Simulation summary

compound  case  method  remark  result
surface reaction CH3CH2I* → CH3CHI* + H* over Ru(0001) at a chd coverage of 1.9 per nm²  1.59 nm² cell, chd: 1,3-cyclohexadiene  r²SCAN+rVV10//rev-vdW-DF2  the same calculation in rev-vdW-DF2 missed its lab check on clean surfaces' barriers; only an estimate, as no saddle converged; further bonds break past the saddle; the top lies below the separated reactants or products  activation barrier from the adsorbed reactant 0.61 eV
Zn interstitial in amorphous SiOCN with an H content of 11%  for q = 0, averaged over cells with only the lowest-energy site of each counted  r2SCAN  not checked against measurements; the glass is a bond-switching model  solution energy (against bulk Zn) 0.46 eV; solution energy (against a free Zn atom) -1.02 eV
the reaction H2O* → OH* + H* on Ir(111) precovered with 3.1 acac per nm²  1.61 nm² cell, acac: acetylacetonate  RPBE//rev-vdW-DF2  the layer has a lower arrangement that the search missed; the barrier may be too high, as the path starts above the reactants' lowest state; counts from the reactant's rearranged layer; the top may be too high, as its layer is in a higher form than the reactant's; the search may have missed a lower arrangement of the layer; the clean surface's cell may differ in width; the top lies below the separated reactants or products  energy of the transition state less that on the clean surface, both relative to the gas -0.14 eV
amorphous In-Ga oxide (In:Ga = 2:1)  O atom (bonded to 2 In and 2 Ga; 3.36 Å from the defect) at an O vacancy holding two H (charge +2; as one H on metal and a hydroxyl; the missing O was bonded to 2 In and 2 Ga; nearest metals Ga at 1.9 Å, In at 2.2 Å, In at 2.3 Å, Ga at 3.3 Å and Ga at 3.5 Å)  LAK on r²SCAN geometries  such values missed their lab check; a learned potential made the glass  quadrupole coupling C_Q of ¹⁷O -3.34 MHz